DFT results

- LaNiRhGaSb [P4/nmm]: r²SCAN electrons per atom (filled shells, Sb 5s) 1.5, band centre from the Fermi level (filled shells, Sb 5s) -10.27 eV, electrons per atom (filled shells, Sb 5p) 3.3, band centre from the Fermi level (filled shells, Sb 5p) -3.85 eV
- Cs3LaF7 [Cm]: r2SCAN shifted to the HSE06 gap refractive index at 589 nm (along b) 1.04, refractive index at 589 nm (at 18° from a) 1.45, refractive index at 589 nm (at 18° from c) 1.65
- WNiRh [Imm2]: r²SCAN colour CIELAB (L*) 82, colour CIELAB (a*) 1, colour CIELAB (b*) 1, colour CIELAB (C*) 1
- CaPd4Si3 [P4/mmm]: r²SCAN absorption of a small sphere in water (400 to 700 nm) 28 μm²/μm³, absorption of a small sphere in water (700 to 1350 nm) 4.2 μm²/μm³
- C4H11B10ClNO3Re [P1]: r2SCAN+rVV10 nearest neighbours (B–Cl) 1.83 Å
- SrLa2Ga6 [P6/mmm]: r²SCAN unscreened plasma energy of free electrons 3.06 eV, lowest plasmon 12.80 eV, sunlight absorbed by an opaque piece 51 %, daylight through a 10 nm film 34 %, width of hyperbolic range 0.00 eV, mean interband ε2 from 800 to 2500 nm 23
- Mg8PtZn2 [C2/m]: r²SCAN plasma frequency 5.86 eV, rms Fermi velocity 9.41 ×10⁵ m/s, resistivity times mean free path 14.3 ×10⁻¹⁶ Ω m², lowest plasma frequency 5.49 eV, highest plasma frequency 6.31 eV, resistivity times mean free path along best axis 12.1 ×10⁻¹⁶ Ω m²
- YCuS2 [P212121]: r2SCAN + spin-orbit coupling valence spin splitting 1 meV, conduction spin splitting 0.00 meV